First-principles data

BaSrCuAg in F-43m, on the lattice of BaSrPdAg; MS2; density of states within about 0.2 eV of the Fermi level 0.754 states/eV per atom; mean Fermi velocity 4.835 10⁵ m/s
Sn2S3 (tin sesquisulfide) in C2/m; r²SCAN+rVV10; density 4.612 g/cm³; mean distance to the nearest neighbour 2.542 Å; lattice constant a 15.58 Å; lattice constant b 3.781 Å; lattice constant c 9.229 Å; β of the conventional cell 117.9 ° [observed: Sn2S3 (ottemannite, Pnma): density = 4.806 g/cm³ (calculated from X-ray cell)]
Li2CdGeSe4 in I-42m; PBEsol (remark: without LO-TO splitting); top optical phonon 278 cm⁻¹
TiAlB4 in P6/mmm, 1 + 1 superlattice; HSE06; theoretical band gap 0.00 eV
AgCdI3 in C2/m; PET-OMAD-S (machine-learned potential); elastic Debye temperature 99.40 K
Ru3Al5 in P2/m; vdW-DF2; density of states within about 0.2 eV of the Fermi level 0.576 states/eV per atom
Cr2MoVN4 in P3m1; LAK (remark: doubtful: it includes the strain energy of another functional's geometry); energy of formation -0.49 eV per atom
SiGeCl4 in Pmn21, +2% biaxial strain in the (100) plane; HSE06+D3; lattice constant a 4.074 Å; lattice constant b 6.930 Å; lattice constant c 13.41 Å; density 2.127 g/cm³; mean distance to the nearest neighbour 2.090 Å; shortest distance from Ge to its first shell of neighbours 2.145 Å
TaAg2 in Cmcm; PBEsol; lowest optical phonon at the zone centre (negative if imaginary) 58.07 cm⁻¹; electron-phonon coupling constant λ 0.382; electrons' mean free path at 300 K 4.518 nm
MgLaPd2Ga in I-4m2; PBEsol; elastic constant C33 122.3 GPa; elastic constant C44 22.00 GPa; Drude plasma energy (mean over directions) 4.676 eV; Drude plasma energy (in the basal plane) 4.984 eV; Drude plasma energy (along c) 3.991 eV; resistivity times mean free path, ρλ (mean over directions) 12.85 10⁻¹⁶ Ω m²
CsCdSb in P63/mmc; rSCAN; hole mass (harmonic mean over directions) 0.060 m_e
La4O4BrClI2 in I4mm; r2SCAN (remark: doubtful: it relaxed to a cell whose proportions differ from the given one's by over 8%); energy of formation -3.28 eV per atom
TaPd6Sn in P4/mmm; PBEsol; density of states within about 0.2 eV of the Fermi level 0.461 states/eV per atom; shear modulus (Hill average) 80.98 GPa; Young's modulus (Hill average) 214.1 GPa; elastic constant C11 291.2 GPa; elastic constant C12 159.8 GPa; elastic constant C13 156.5 GPa
ordered LiCl0.5I0.5 in I-42d, (001) biaxial strain, ε = -3%; evGW0@PBEsol; theoretical band gap 6.91 eV
WVS3Se in P3m1, +1% biaxial strain in the (0001) plane; r²SCAN+D3(BJ); density of states within about 0.2 eV of the Fermi level 0.249 states/eV per atom; spin polarisation near the Fermi level -57.76 %; largest spin moment on one atom 0.965 μB; energy relative to the unstrained cell 2.928 meV/atom; mean in-plane stress, positive in tension 2.435 GPa
ScVF6 in Fm-3m; r2SCAN; density 2.847 g/cm³; mean distance to the nearest neighbour 1.939 Å; lattice constant a 7.882 Å; mean distance from V to its 6 nearest neighbours 1.929 Å; mean distance from Sc to its 6 nearest neighbours 2.012 Å
AgCuSn in I4/mmm; PET-OMAD-S (machine-learned potential); lowest optical phonon at the zone centre (negative if imaginary) 59.69 cm⁻¹
Ti4GeC2S in P-6m2, on the lattice of Hf4GeC2S; r²SCAN+rVV10; density of states within about 0.2 eV of the Fermi level 0.490 states/eV per atom
Ba2C3 in Pnnm; r2SCAN (remark: without LO-TO splitting); top optical phonon 1679 cm⁻¹
RhSc3S6 in R-3; vdW-DF2; mean electron mass 0.96 electron masses
La2Rh3Ge in R-3m, lattice fixed to that of Y2Rh3Ge; r²SCAN+SOC; density of states within about 0.2 eV of the Fermi level 0.453 states/eV per atom
LaRu2GeP in I4mm, (001) biaxial strain, ε = -1%; SevenNet-0 (machine-learned potential); volume 18.4 Å³ per atom
Ti3NiN in Cmcm; PET-OMat-S (machine-learned potential); volume 12.9 Å³ per atom
HgMoO4 (mercury(II) molybdate) in C2/c; PBEsol; mean electronic relative permittivity 5.491; long-wavelength refractive index (mean over directions) 2.343